DFT-r2SCAN run on scheelite-type KRuO4 finished: B_0 = 26 GPa
DFT-r2SCAN run on cubic Ni21Zn2B6 (Fm-3m) finished: B_0 = 236 GPa
DFT-r2SCAN run on tetragonal Y2NbRu5B2 (P4/mbm) finished: B_0 = 213 GPa
DFT-r2SCAN run on cubic La4MgFe (F-43m) finished: B_0 = 29 GPa
DFT-r2SCAN run on tetragonal Ti2Ni2GaSb (I-42d) finished: B_0 = 143 GPa
DFT-r2SCAN run on orthorhombic LaMgNiAl (Cmc21) finished: B_0 = 68 GPa
DFT-r2SCAN run on YMg2Pd4Al (R-3m) finished: B_0 = 105 GPa
DFT-r2SCAN run on YPd3Si (P4mm) finished: B_0 = 137 GPa